At the MACE-MPA-0 (machine-learned potential) level, AgRu2 (P63/mmc) shows a heat of formation of 0.30 eV per atom.

At the MS1 level, MoSi2C3 (I-4m2) shows a heat of formation of 0.31 eV per atom.

According to PBEsol+D3(BJ), InSSb$_{3}$Te$_{5}$ (Cm) (remark: doubtful: it includes the strain energy of another functional's geometry) has a heat of formation of -0.14 eV per atom.

According to PET-MAD-S 1.6 (machine-learned potential), NV$_{2}$Zr (P4/nmm) has a heat of formation of -0.99 eV per atom.

According to optB86b-vdW, Rb2YScS4 (P-3m1) has a heat of formation of -1.99 eV per atom.

At the DFT (PBEsol) level, ordered Mg$_{0.5}$Hg$_{0.5}$S (Pmn2$_{1}$) shows a heat of formation of -0.75 eV per atom.

According to SOGGA, LaPdIn2 (Cmcm) has a heat of formation of -0.70 eV per atom.

At the DFT-LDA level, Bi$_{4}$CaMg$_{5}$ (P-3m1) shows a heat of formation of -0.44 eV per atom.

According to r2SCAN meta-GGA, HfMoTiZn (F-43m) has a heat of formation of -0.13 eV per atom.

According to DFT-LDA, ordered Zn$_{0.25}$Hg$_{0.75}$S (R3m) has a heat of formation of -0.41 eV per atom.

According to WC, CaGeN$_{2}$ (I-42d) has a heat of formation of -0.95 eV per atom.

According to DFT (PBEsol), Ba$_{2}$Bi$_{2}$O$_{7}$ (Imma) has a heat of formation of -1.74 eV per atom.

According to BEEF-vdW, AgAsO$_{3}$ (C2/m) has a heat of formation of -0.87 eV per atom.

At the AM05 level, Co3Pt (Pm-3m) shows a heat of formation of -0.04 eV per atom.

According to optPBE-vdW, Se$_{2}$Te (C2) (remark: doubtful: it relaxed to a cell whose proportions differ from the given one's by over 8%) has a heat of formation of -0.02 eV per atom.

According to r2SCAN meta-GGA, Bi$_{6}$Cd$_{4}$O$_{13}$ (Amm2) has a heat of formation of -1.24 eV per atom.

At the r2SCAN meta-GGA level, AlAs$_{3}$In$_{3}$Sb (Pm) shows a heat of formation of -0.38 eV per atom.

According to DFT-LDA, Ga2Al3P5 (Imm2) has a heat of formation of -0.52 eV per atom.

At the SevenNet-0 (machine-learned potential) level, As$_{4}$Cu$_{2}$GeSn (I-4) shows a heat of formation of 0.01 eV per atom.

At the r²SCAN+rVV10 level, MoTe$_{8}$TiW$_{2}$ (Pmm2) shows a heat of formation of -0.27 eV per atom.

According to r2SCAN meta-GGA, AuHfZnZr (P4mm) has a heat of formation of -0.36 eV per atom.

At the SCAN level, O$_{4}$SiTi (P6$_{3}$mc) (remark: doubtful: it includes the strain energy of another functional's geometry) shows a heat of formation of -3.15 eV per atom.

According to HSE06 hybrid DFT, Ca$_{2}$CuP$_{2}$Pd (P-6m2) (remark: doubtful: it includes the strain energy of another functional's geometry) has a heat of formation of -1.05 eV per atom.

At the DFT (PBEsol) level, Lu$_{2}$NS (P6$_{3}$/mmc) shows a heat of formation of -1.95 eV per atom.

According to r²SCAN+D4, BaLi$_{2}$S$_{4}$Si (I-42m) has a heat of formation of -1.66 eV per atom.

At the r²SCAN+rVV10 level, In$_{4}$SSeSn$_{2}$ (I-4) shows a heat of formation of -0.30 eV per atom.

At the DFT (PBEsol) level, ordered Mg$_{0.125}$Cd$_{0.875}$O (P3m1) shows a heat of formation of -1.21 eV per atom.

At the PET-MAD-S 1.6 (machine-learned potential) level, TiRh2Al3 (Pm) shows a heat of formation of -0.70 eV per atom.

According to PET-OMat-S (machine-learned potential), SrSnSSe (P4/mmm) has a heat of formation of -1.24 eV per atom.

According to MACE-MPA-0 (machine-learned potential), AgMgO$_{2}$ (Cmmm) has a heat of formation of -1.40 eV per atom.

At the revTPSS level, AuSc$_{2}$Zr$_{2}$ (I4/mmm) (remark: doubtful: it includes the strain energy of another functional's geometry) shows a heat of formation of -0.29 eV per atom.

According to HSE06 hybrid DFT, Bi$_{2}$O$_{6}$Sr (P-31m) has a heat of formation of -1.36 eV per atom.